First-principles data

DFT (r2SCAN) gives an Bi atom inserted into amorphous TaB2 (largest interstitial voids as initial sites, relaxed, arithmetic mean over sites) (remark: not checked against measurements; a learned potential made the glass) a solution energy with respect to elemental bulk Bi of 5.20 eV.

PBEsol on r2SCAN geometries gives an Ti atom inserted into amorphous HfSiO4 (defect charge 0, energetically preferred site of each cell, arithmetic mean over cells) (remark: not checked against measurements; a learned potential made the glass) a solution energy with respect to elemental bulk Ti of 1.22 eV and a solution energy referenced to the isolated Ti atom of -4.60 eV.

DD-PBE0 on r2SCAN geometries predicts that one extra Ag atom in carbon-doped silicon oxide (SiCOH) with a 1:3 methyl-to-Si ratio (in charge state +1, EF = (E_VBM + E_CBM)/2, averaged over the most favourable site per cell) (remark: not checked against measurements; the glass is a bond-switching model) has a solution energy referenced to the isolated Ag atom of -1.15 eV.

optB86b-vdW on r2SCAN geometries predicts that a Mg atom occupying a Zr lattice site in ZrC (Fm-3m) (chemical-potential range limited by precipitation of the pure elements or by vacancies forming spontaneously, without other compounds as competing phases) (remark: not checked against measurements) has a heat of solution of bulk magnesium at the Zr-rich limit of 3.74 eV and a heat of solution of bulk magnesium at the C-rich limit of 2.55 eV.